Ni<sub>2</sub>Ca<sub>2</sub>GeSi (space group P4mm)
functional: r2SCAN
CIE 1976 lightness: 77
a* value: -7
CIELAB b* (+ yellow, − blue): 14
CIELAB chroma C*: 16